At the r²SCAN level, AlTlH4 in P4/mmm, no. 123 shows a me* of 0.29 m₀.

At the GGA-PBE level, Al2PSb in R3m, no. 160 shows a me* of 0.15 m₀.

According to GGA-PBE, Sr2PtSO6 in C2/m has a me* of 0.82 m₀.

At the r²SCAN level, WHfO5 in Pmn21, no. 31 (-1.5% uniaxial strain along [100]) shows a me* of 0.70 m₀.

According to GGA-PBE, GaCuSSe in Cc, no. 9 (-1.2% biaxial strain in the (100) plane) has a me* of 0.07 m₀.

At the rev-vdW-DF2 level, GaCuSiO4 in I212121, no. 24 (at 3 GPa) shows a me* of 0.59 m₀.

At the GGA-PBE level, AlRbSiO4 in P63, no. 173 shows a me* of 0.46 m₀.

At the WC level, O3-sodium cobalt oxide shows a me* of 1.08 m₀.

According to r²SCAN, ZrHf2O6 in P-3m1, no. 164 (on the lattice of Hf2TiO6) has a me* of 0.92 m₀.

At the GGA-PBE level, Ti2HfSiO8 in C2/m, no. 12 (+1% biaxial strain in the (001) plane) (remark: doubtful) shows a me* of 1.23 m₀.

According to GGA-PBEsol, Sn3Si3N8 in C2, no. 5 has a me* of 0.25 m₀.

According to r²SCAN, Al3In2N5 in R-3m, no. 166 (remark: doubtful) has a me* of 0.24 m₀.